- FeNi₄Pt₃ [Immm, No. 71]: DFT-r2SCAN bulk modulus 227 GPa
- YHf₃N₄ [P6₃/mmc, No. 194]: DFT-r2SCAN bulk modulus 243 GPa
- Pb₂P₂O₇ [P1̄, No. 2]: DFT-r2SCAN bulk modulus 51 GPa
- K₄Re₂OCl₁₀ [I4/mmm, No. 139]: r²SCAN+rVV10 bulk modulus 21 GPa
- HfRh₆Al₅ [Cmmm, No. 65]: DFT-r2SCAN bulk modulus 208 GPa
- CrFeRh₄Ga₂ [P4/mmm, No. 123]: DFT-r2SCAN bulk modulus 215 GPa
- Li₂Sn(OH)₆ [P2₁/c, No. 14]: DFT-r2SCAN bulk modulus 47 GPa
- SrCaLa2Ir [P4/mmm]: DFT-r2SCAN bulk modulus 39 GPa